interstitial H in amorphous Al-Sn-Zn oxide (Al:Sn:Zn = 1:2:4), Fermi level at the conduction band minimum, against ½H2 by HISS (remark: a learned potential made the glass; not checked against measurements; some of its traps are shallow in r2SCAN, and may ionise in a larger cell) => root-mean-square deviation of the formation energy from its site average, charge -1 0.51 eV
V_O in amorphous In-Sn-O (In:Sn = 5:1 at. ratio), EF at the CBM, referenced to ½O2 by HSE06 (relaxed in HSE06) (remark: a learned potential made the glass; not checked against measurements; some of its traps are shallow in r2SCAN, and may ionise in a larger cell; at some sites another trap is over 1 eV lower) => root-mean-square deviation of the formation energy from its site average, charge 0 0.79 eV
N_O in amorphous In-Ga-Zn-O (In:Ga:Zn = 4:1:1), EF = EC, with ½N2 and ½O2 as reference states by DFT-r2SCAN (remark: a learned potential made the glass; not checked against measurements, and a related check on crystals missed) => root-mean-square deviation of the formation energy from its site average, charge +1 0.40 eV
an O vacancy in amorphous In-W oxide (In:W = 14:1), Fermi level at the conduction band minimum, against ½O2 by HISS (remark: a learned potential made the glass; not checked against measurements; single trapped electrons weren't searched, and may be lower in hybrids; some of its traps are shallow in r2SCAN, and may ionise in a larger cell; at some sites another trap is over 1 eV lower) => root-mean-square deviation of the formation energy from its site average, charge 0 0.84 eV
amorphous InGaZnO4 (quenching rate = 270 K/ps) with one O atom replaced by F, EF = EC, with ½F2 and ½O2 as reference states by HISS (remark: a learned potential made the glass; not checked against measurements; some of its traps are shallow in r2SCAN, and may ionise in a larger cell) => root-mean-square deviation of the formation energy from its site average, charge -1 0.59 eV
Cl on O's site in amorphous Ga-Zn oxide (Ga:Zn = 2:1), Fermi level at the conduction band minimum, against ½Cl2 and ½O2 by HSE06 (relaxed in HSE06) (remark: a learned potential made the glass; not checked against measurements; some of its traps are shallow in r2SCAN, and may ionise in a larger cell) => root-mean-square deviation of the formation energy from its site average, charge -1 0.47 eV
amorphous In2O3 containing an F_i defect, EF at the CBM, referenced to ½F2 by DFT-r2SCAN (remark: a learned potential made the glass; not checked against measurements) => root-mean-square deviation of the formation energy from its site average, charge -1 0.25 eV
amorphous indium zinc oxide (2:1 In:Zn) with one O replaced by Cl, EF = EC, with ½Cl2 and ½O2 as reference states by HISS (remark: a learned potential made the glass; not checked against measurements; some sites trap no further electrons) => root-mean-square deviation of the formation energy from its site average, charge +1 0.47 eV